monoclinic ZrO$_2$, pair made of niobium on the zirconium site and strontium on the zirconium site, charge 0, spin 1/2, about C1 symmetry, nucleus: Zr with 7 O at 2.03 to 2.25 Å, 3.12 Å from the atom with the most spin
functional: HSE06
remark: this charge is never the stable one; the isotropic part is numerically unsure by about 3 MHz; the isotropic part lacks core polarization
⁹¹Zr principal hyperfine coupling constant of smallest magnitude: 4.12 MHz
A(⁹¹Zr) principal value (middle in magnitude): 4.15 MHz
largest-magnitude principal value of the ⁹¹Zr hyperfine tensor: 4.69 MHz